Calculated properties

r²SCAN predicts that CaFeOSe (Cmc2_1, orthorhombic) has a net moment of 0.0 μB/atom. r²SCAN gives La2ZnIrO6 (P2_1/c, monoclinic) a net moment of 0.1 μB/atom. r²SCAN predicts that La2Co2O3Se2 (I4/mmm) has a net moment of 0.0 μB/atom. r2SCAN+U gives SrLa3Ni2O8 (Amm2, orthorhombic) a net moment of 0.2 μB/atom. r²SCAN gives Cr3Pd7 (C2/m, monoclinic) a net moment of 0.0 μB/atom. r²SCAN gives CsSrPdF6 (Imma, orthorhombic) a net moment of 0.0 μB/atom. r²SCAN predicts that UCoB4 (Pbam, orthorhombic) has a net moment of 0.0 μB/atom. r²SCAN predicts that La2GdMg3Pt2Au (Amm2, orthorhombic) has a net moment of 0.0 μB/atom.